DFT results

Task: estimate the r2SCAN+rVV10 result for orthorhombic SrAgSb$_{2}$ (strontium silver antimonide) (Pnma).
Answer: average Bader volume of Sr 19.7 Å^3, average Bader volume of Ag 21.2 Å^3 and average Bader volume of Sb 35.3 Å^3

Q: What does r2SCAN give for cubic Y$_{6}$Zn$_{23}$C (yttrium zinc carbide) (Fm$\bar{3}$m)?
A: The average Bader volume of Y is 15.5 Å^3, the average Bader volume of Zn is 16.6 Å^3 and the average Bader volume of C is 18.4 Å^3.

Q: What does r2SCAN give for cubic Ca$_{6}$Ga$_{2}$NF (Fm$\bar{3}$m)?
A: The average Bader volume of Ca is 15.4 Å^3, the average Bader volume of Ga is 51.4 Å^3, the average Bader volume of N is 18.2 Å^3 and the average Bader volume of F is 14.6 Å^3.

Q: What does r2SCAN+U+rVV10 give for FrFe2Cl6 (C2)?
A: The average Bader volume of Fr is 43.9 Å^3, the average Bader volume of Fe is 12.5 Å^3 and the average Bader volume of Cl is 33.8 Å^3.

Q: What does r2SCAN+U+rVV10 give for monoclinic K$_{2}$MnBr$_{6}$ (potassium manganese bromide) (P2$_{1}$/c)?
A: The average Bader volume of K is 21.6 Å^3, the average Bader volume of Mn is 9.7 Å^3 and the average Bader volume of Br is 35.0 Å^3.

Q: What does r2SCAN+rVV10 give for triclinic C$_{8}$H$_{11}$Cl$_{2}$N$_{3}$O$_{4}$ (P$\bar{1}$)?
A: The average Bader volume of C is 7.1 Å^3, the average Bader volume of H is 5.1 Å^3, the average Bader volume of O is 15.7 Å^3, the average Bader volume of N is 15.0 Å^3 and the average Bader volume of Cl is 30.7 Å^3.

Q: What does r2SCAN give for orthorhombic La$_{5}$Ru$_{2}$Pt$_{2}$ intermetallic (Cmce)?
A: The average Bader volume of La is 22.4 Å^3, the average Bader volume of Ru is 26.5 Å^3 and the average Bader volume of Pt is 32.2 Å^3.

Task: estimate the r2SCAN+rVV10 result for orthorhombic ordered RuI$_{2.5}$Br$_{0.5}$ (Amm2).
Answer: average Bader volume of Ru 15.4 Å^3, average Bader volume of I 38.6 Å^3 and average Bader volume of Br 31.9 Å^3

Q: What does r2SCAN give for monoclinic CeNiSb$_{2}$ (cerium nickel antimonide) (P2$_{1}$/m)?
A: The average Bader volume of Ce is 21.4 Å^3, the average Bader volume of Ni is 14.3 Å^3 and the average Bader volume of Sb is 29.5 Å^3.

Q: What does r2SCAN give for NiPtGa (Pnma)?
A: The average Bader volume of Ni is 11.2 Å^3, the average Bader volume of Pt is 17.9 Å^3 and the average Bader volume of Ga is 10.7 Å^3.

Q: What does r2SCAN give for tetragonal NbPt$_{12}$In$_{3}$ intermetallic (P4/mmm)?
A: The average Bader volume of Nb is 11.4 Å^3, the average Bader volume of Pt is 17.2 Å^3 and the average Bader volume of In is 12.9 Å^3.

Task: estimate the r2SCAN result for orthorhombic Li$_{4}$Nd$_{3}$Ge$_{4}$ (lithium neodymium germanide) (Immm).
Answer: average Bader volume of Li 3.5 Å^3, average Bader volume of Nd 22.3 Å^3 and average Bader volume of Ge 35.5 Å^3

Task: estimate the r2SCAN result for orthorhombic La$_{2}$Ru$_{2}$Cu intermetallic (Immm).
Answer: average Bader volume of La 21.5 Å^3, average Bader volume of Ru 22.2 Å^3 and average Bader volume of Cu 17.4 Å^3

Task: estimate the r2SCAN result for monoclinic La$_{4}$CTe (C2/c).
Answer: average Bader volume of La 31.1 Å^3, average Bader volume of C 18.7 Å^3 and average Bader volume of Te 44.2 Å^3

Task: estimate the r2SCAN result for hexagonal La$_{3}$NiAl$_{3}$Ge$_{2}$ (lanthanum nickel aluminum germanide) (P$\bar{6}$2m).
Answer: average Bader volume of La 22.6 Å^3, average Bader volume of Ni 21.4 Å^3, average Bader volume of Al 18.0 Å^3 and average Bader volume of Ge 28.7 Å^3

Q: What does r2SCAN give for rhombohedral barium tetrahydroaluminate (R$\bar{3}$m)?
A: The average Bader volume of Ba is 26.2 Å^3, the average Bader volume of Al is 5.8 Å^3 and the average Bader volume of H is 13.2 Å^3.